DFT results

Formula  Space group  Case  Functional  Remark  Result
V₄SiS₈  F4̄3m, no. 216  -  rMS-RPBEl  -  density of states N(E) averaged over approximately EF ± 0.4 eV 0.275 states/eV per atom; spin polarization P close to the Fermi level -66.09 %; largest local spin magnetic moment μ_spin 1.010 μ_B
titanium cobalt germanide TiCo₂Ge  I4/mmm, no. 139  -  DFT-LDA  -  density of states N(E) averaged over approximately EF ± 0.4 eV 0.771 states/eV per atom; spin polarization P close to the Fermi level -13.03 %; largest local spin magnetic moment μ_spin 0.815 μ_B
HfTiNb2Se8  C2/m  -  r2SCAN+D3(BJ)  -  density of states N(E) averaged over approximately EF ± 0.4 eV 0.470 states/eV per atom; maximum zone-centre phonon frequency ω_max of the modelled cell 295.8 cm-1; energy relative to the composition-weighted average of HfNbSe₄ and TiNbSe₄ in their P2/m forms 3.824 meV/atom
intermetallic FeCoNi₃  Cm, no. 8  -  r2SCAN+rVV10  -  density of states N(E) averaged over approximately EF ± 0.4 eV 0.908 states/eV per atom; spin polarization P close to the Fermi level -69.46 %; largest local spin magnetic moment μ_spin 2.855 μ_B
intermetallic HgPd₂Cu₃  P3̄m1, no. 164  -  DFT (PBEsol)  -  density of states N(E) averaged over approximately EF ± 0.4 eV 0.354 states/eV per atom; maximum zone-centre phonon frequency ω_max of the modelled cell 209.5 cm-1
ZrTa₂Si₃C₆  P3m1, no. 156  -  DFT (r2SCAN)  -  density of states N(E) averaged over approximately EF ± 0.4 eV 0.296 states/eV per atom
barium indium oxide Ba₃InO  Pm3̄m, no. 221  -  DFT-LDA  -  density of states N(E) averaged over approximately EF ± 0.4 eV 0.801 states/eV per atom
Mo₂SrSiGeC  P4mm, no. 99  -  DFT (r2SCAN)  -  density of states N(E) averaged over approximately EF ± 0.4 eV 0.429 states/eV per atom; maximum zone-centre phonon frequency ω_max of the modelled cell 700.5 cm-1; energy relative to the composition-weighted average of SrMo₂Si₂C and SrMo₂Ge₂C in their P4/mmm forms -3.843 meV/atom
intermetallic V₂Ag₅Au₃  Amm2, no. 38  -  BEEF-vdW  doubtful: the cells may be in different spin or electronic states, so their differences needn't come from the stated change  density of states N(E) averaged over approximately EF ± 0.4 eV 0.684 states/eV per atom
intermetallic Ti₄Ta₄CrMo  P1̄, no. 2  -  optPBE-vdW  -  density of states N(E) averaged over approximately EF ± 0.4 eV 1.331 states/eV per atom; energy relative to the composition-weighted average of Ti₂Ta₂Mo and Ti₂Ta₂Cr in their C2/m forms 5.502 meV/atom
intermetallic TaCo₂Al₃  P4/mmm, no. 123  -  DFT-LDA  -  density of states N(E) averaged over approximately EF ± 0.4 eV 0.498 states/eV per atom
lutetium indium tin oxide Lu₂InSn₃O₆  C2/m, no. 12  (010) plane strained biaxially by -3%  HSEsol+SOC  -  density of states N(E) averaged over approximately EF ± 0.4 eV 0.108 states/eV per atom; avg. in-plane stress (+ = tension) -7.555 GPa
Sn₂GeC₉  P3m1, no. 156  -  DFT (r2SCAN)  -  density of states N(E) averaged over approximately EF ± 0.4 eV 0.166 states/eV per atom
potassium sulfide KS₈  I4̄m2, no. 119  -  MS-B86bl  -  density of states N(E) averaged over approximately EF ± 0.4 eV 0.550 states/eV per atom
WFe4  Fmmm  -  r2SCAN+rVV10  -  density of states N(E) averaged over approximately EF ± 0.4 eV 0.633 states/eV per atom; spin polarization P close to the Fermi level 3.15 %; largest local spin magnetic moment μ_spin 2.766 μ_B
scandium indium selenide ScInSe₂  Cm, no. 8  -  DFT (PBEsol)  -  density of states N(E) averaged over approximately EF ± 0.4 eV 0.151 states/eV per atom